Simulation summary

compound & case & method & remark & result \\
\hline
gas-phase dissociation Y(tBu)Cl2 → Y(tBu)Cl + Cl & - & CCSD(T)//ωB97X-D3(BJ) & not checked against measurements & bond dissociation energy at 0 K 5.39 eV \\
ferroelectric orthorhombic hafnia & complex of a carbon-on-oxygen substitution and a nitrogen-on-oxygen substitution, charge 0, spin 1/2, on the O site with 4 Hf at a mean 2.18 Å and the O site with 4 Hf at a mean 2.18 Å, about C1 symmetry, nucleus: Hf with 6 O at 2.02 to 2.22 Å and 1 N at 2.41 Å, 3.62 Å from the atom with the most spin & DD-PBE0 on HSE06 geometries & the electron may be partly the host's own; the isotropic part lacks core polarization & A_iso(¹⁷⁷Hf) 34.6 MHz; dipolar ¹⁷⁷Hf hyperfine coupling constant T (A∥ = a_iso + 2T) 2.08 MHz \\
added Ga atom in a-W39Si23N38 & starting positions at the largest voids, after relaxation, mean over sites & RPBE on r2SCAN geometries & the same calculation in r2SCAN missed its lab check; a learned potential made the glass; the glass settled further at some sites; single hops understate the barrier to diffusion & lowest barrier for a single hop 1.18 eV; solution energy at the saddle point of the lowest-barrier hop, relative to bulk Ga 1.37 eV \\
amorphous In-Ga-Zn oxide (In:Ga:Zn = 2:1:2) & O atom (bonded to 2 In and 1 Zn; 3.13 Å from the defect) at an O vacancy (charge 0; the missing O was bonded to 3 In and 1 Zn; nearest metals In at 1.7 Å, Zn at 1.8 Å, In at 2.1 Å, In at 2.6 Å and Zn at 3.5 Å) & LAK on r2SCAN geometries & such values missed their lab check; a learned potential made the glass & ¹⁷O quadrupole coupling C_Q (eQV_zz/h) 2.82 MHz \\
bare a-InGaZnO4 & band of the symmetric C-H stretch of CH3 bonded to Ga (one mode per cell) at the reacting site after the step AlMe2* → AlMe* + Me* (earlier: AlMe3 monomer dissociates at its bond to Me), 1.2 nm² surface cell & GGA-PBEsol & such values missed their lab check in r2SCAN+rVV10; one small patch, and a learned potential made the glass; the product may have lower forms & harmonic vibrational wavenumber ν̃ 2962 cm⁻¹ \\
bare GaAs(110) & F atom (bonded to Ga of the surface) of the adsorbed product of the step WF6 → WF5* + F*, coverage 0.74 per nm² & r2SCAN on r2SCAN+rVV10 geometries & the product may have lower forms; less sure, as electrons probably drifted into a level that the hole pulls down & Q_Bader of F (final state, incl. core-hole charge) 0.00 e; adsorbate Bader electron gain in the core-hole state (overstates charge transfer) 0.16 \\
H loss from cyclo[CCHCH(O)CHCH]* to the surface, giving cyclo[CCCHCH(O)CH]* + H*, on Ir(100) & - & RPBE//rev-vdW-DF2 & - & Ea from the adsorbed reactant 0.52 eV \\
amorphous In2O3 (a-In2O3) & O atom (bonded to 3 In; 3.85 Å from the defect) at interstitial H (charge +1; as a hydroxyl; nearest metals In at 2.6 Å, In at 2.7 Å, In at 2.7 Å, In at 2.9 Å and In at 2.9 Å) & HSE06 on r2SCAN geometries & such values missed their lab check; a learned potential made the glass & ¹⁷O quadrupole coupling C_Q (eQV_zz/h) 4.93 MHz \\
the reaction CH3NCH2* → CH3NCH* + H* on Ni(111) & - & RPBE//rev-vdW-DF2 & not checked against measurements & surface reaction energy ΔE, each adsorbate in its own cell -0.37 eV \\
(2×1) Si(001) with H termination everywhere else & band of the Ge-Si stretch of SiH3 bonded to Ge (one mode per cell) at the reacting site after the step SiH3Cl(g) → SiH3* + Cl* (at the two atoms of one dimer (bare Ge and bare Ge)), 2.4 nm² surface cell & rev-vdW-DF2 & not checked against measurements; the product may have lower forms & IR band intensity per simulation cell (electric field along the surface normal) 0.2 km/mol \\
normal Si-N bond close to the Si(001)/Si3N4 interface & 1.8 Å into the amorphous Si3N4 from interface 1, total charge 0, reaction: among the atoms of Si-N + H2O, a step that breaks Si-N and O-H and forms Si-O and N-H & HSE & one path at one site in one model; a more direct path may be much lower; more than one step, with one saddle converged; not checked against measurements & transition-state energy, ETS, with the bare neutral site and H2O in the gas phase as the energy zero 1.73 eV \\
monoclinic gallium(III) oxide & molybdenum-on-gallium substitution, Ga site surrounded by 6 O atoms averaging 2.00 Å away, m_tot(q = +2) = 1 μB, m_tot(q = +1) = 2 μB & DD-r2SCAN & such values missed their lab check & lattice relaxation energy in charge state +2, starting from the relaxed structure of charge state +1 1.05 eV; dimensionless Huang–Rhys coupling constant S for the defect relaxing in charge state +2 from its charge +1 geometry 21; energy of the effective phonon mode at charge +2, 1D configuration coordinate for the +2/+1 transition 44 meV; lattice relaxation energy in charge state +1, starting from the relaxed structure of charge state +2 1.09 eV; dimensionless Huang–Rhys coupling constant S for the defect relaxing in charge state +1 from its charge +2 geometry 22; energy of the effective phonon mode at charge +1, 1D configuration coordinate for the +2/+1 transition 44 meV \\